{"formula": "SrFe2O6", "sg": "P-31m", "xc": "r²SCAN+U", "ρ [g cm⁻³]": 4.39, "energy relative to the most stable decomposition products [meV per atom]": 94}
{"formula": "Li₂MnS₂", "sg": "No. 72", "xc": "DFT (r2SCAN)", "ρ [g cm⁻³]": 2.53, "energy relative to the most stable decomposition products [meV per atom]": 64, "E_coh per atom [eV/atom]": 3.75}
{"formula": "Cd₂B₂O₅", "sg": "No. 2", "xc": "DFT-PBE", "ρ [g cm⁻³]": 4.94, "energy relative to the most stable decomposition products [meV per atom]": -5, "E_coh per atom [eV/atom]": 5.14}
{"formula": "EuIBr", "sg": "No. 156", "xc": "r²SCAN+rVV10", "ρ [g cm⁻³]": 5.07, "energy relative to the most stable decomposition products [meV per atom]": 70, "E_coh per atom [eV/atom]": 3.83}
{"formula": "Cu₃TeS₃Cl", "sg": "No. 160", "xc": "r²SCAN+rVV10", "ρ [g cm⁻³]": 4.75, "energy relative to the most stable decomposition products [meV per atom]": 26, "E_coh per atom [eV/atom]": 3.50}
{"formula": "Co2Mn3CrO8", "sg": "R-3m", "xc": "DFT (r2SCAN)", "ρ [g cm⁻³]": 5.27, "energy relative to the most stable decomposition products [meV per atom]": 22, "E_coh per atom [eV/atom]": 5.13, "density of states at the Fermi energy [per eV per atom]": 0.39}
{"formula": "Ba₃NiFe₂O₉", "sg": "No. 186", "xc": "DFT (r2SCAN)", "ρ [g cm⁻³]": 6.42, "E_coh per atom [eV/atom]": 5.18}
{"formula": "CsAgF5", "sg": "P4/nmm", "xc": "DFT (r2SCAN)", "ρ [g cm⁻³]": 4.23, "E_coh per atom [eV/atom]": 2.80}
{"formula": "Zr₂I₃Cl", "sg": "No. 11", "xc": "r²SCAN+rVV10", "ρ [g cm⁻³]": 5.56, "energy relative to the most stable decomposition products [meV per atom]": 51, "E_coh per atom [eV/atom]": 4.18}
{"formula": "ScRh₃C", "sg": "No. 221", "xc": "DFT (r2SCAN)", "ρ [g cm⁻³]": 9.01, "E_coh per atom [eV/atom]": 6.14, "density of states at the Fermi energy [per eV per atom]": 0.09}
{"formula": "Mg₇Zr₂S₁₁", "sg": "No. 12", "xc": "r²SCAN+rVV10", "ρ [g cm⁻³]": 3.04, "energy relative to the most stable decomposition products [meV per atom]": 42, "E_coh per atom [eV/atom]": 4.61}
{"formula": "ScSiSe₃", "sg": "No. 148", "xc": "r²SCAN+rVV10", "ρ [g cm⁻³]": 4.24, "energy relative to the most stable decomposition products [meV per atom]": -1, "E_coh per atom [eV/atom]": 4.64}
{"formula": "GeRuO₄", "sg": "No. 109", "xc": "DFT (r2SCAN)", "ρ [g cm⁻³]": 6.60, "E_coh per atom [eV/atom]": 5.09}
{"formula": "K₅CoO₂Se", "sg": "No. 123", "xc": "r²SCAN+rVV10", "ρ [g cm⁻³]": 2.53, "energy relative to the most stable decomposition products [meV per atom]": -25, "E_coh per atom [eV/atom]": 3.27}
{"formula": "Mg₂Si", "sg": "No. 225", "xc": "DFT (r2SCAN)", "ρ [g cm⁻³]": 2.00, "energy relative to the most stable decomposition products [meV per atom]": -85, "E_coh per atom [eV/atom]": 2.90, "measured": "density 1.94 g/cm³ (cubic, 298 K)"}
{"formula": "Y₃GaO₆", "sg": "No. 36", "xc": "DFT (r2SCAN)", "ρ [g cm⁻³]": 5.42, "energy relative to the most stable decomposition products [meV per atom]": 1, "E_coh per atom [eV/atom]": 6.67}